{"compound": "Ge1 O1 Sr3", "space_group": "R-3, #148", "method": "r2SCAN+rVV10", "remark": "the magnetic order is undecided", "magnetic moment per atom [μB per atom]": 0.00}
{"compound": "(0001) Ca1 Ge2 Hf1 Se6 surface", "space_group": "R3, #146", "method": "r2SCAN+rVV10", "specific surface energy [J m-2]": 0.14}
{"compound": "Mn1 Re1 Se16 W6", "space_group": "Amm2, #38", "method": "r2SCAN+rVV10", "remark": "the magnetic order is undecided", "magnetic moment per atom [μB per atom]": 0.08}
{"compound": "Li8 Mg1 Ni1", "space_group": "P4mm, #99", "method": "r²SCAN", "remark": "the magnetic order is undecided", "magnetic moment per atom [μB per atom]": 0.00}
{"compound": "CsAlAs2S5", "space_group": "P1", "system": "(01-1) surface", "method": "r²SCAN", "remark": "perhaps lowered by a distortion", "specific surface energy [J m-2]": 0.41}
{"compound": "HgBeF4", "space_group": "I41/amd", "method": "DD-RSH-CAM with spin-orbit coupling", "calculated energy band gap [eV]": 8.53}
{"compound": "As1 Ge15 Ir1 O48 Sn7", "space_group": "P1, #1", "method": "r²SCAN", "V/N [Å3/atom]": 13.2}
{"compound": "Be4 Se5 Zn1", "space_group": "Cmc21, #36", "method": "r2SCAN+rVV10", "calculated Eg (direct) [eV]": 3.84}